DFT results

Q: What does RPBE give for an AgCa3Si3(001) slab in Imm2?
A: The adsorption energy of atomic nitrogen at the GGA-RPBE level is -0.51 eV.

Task: estimate the RPBE result for a La4Te3Zn(100) slab in Pm-3m.
Answer: adsorption energy of atomic nitrogen at the GGA-RPBE level -1.01 eV

Q: What does RPBE give for a Mn5Si3(0001) slab in P63/mcm?
A: The adsorption energy of atomic nitrogen at the GGA-RPBE level is -0.50 eV.

Task: estimate the RPBE result for Sc3SiTe2 in C2/m.
Answer: adsorption energy of atomic nitrogen at the GGA-RPBE level -0.79 eV

Q: What does RPBE give for a C2HfTi(10-14) slab in R-3m?
A: The adsorption energy of atomic nitrogen at the GGA-RPBE level is -0.06 eV.

Task: estimate the RPBE result for a La2Si3(013) slab in Imm2.
Answer: adsorption energy of atomic nitrogen at the GGA-RPBE level -0.89 eV

Task: estimate the RPBE result for a B2Os2Y(111) slab in Fddd.
Answer: adsorption energy of atomic nitrogen at the GGA-RPBE level -1.03 eV

Q: What does RPBE give for a PRe2(101) slab in Pnma?
A: The adsorption energy of atomic nitrogen at the GGA-RPBE level is -0.95 eV.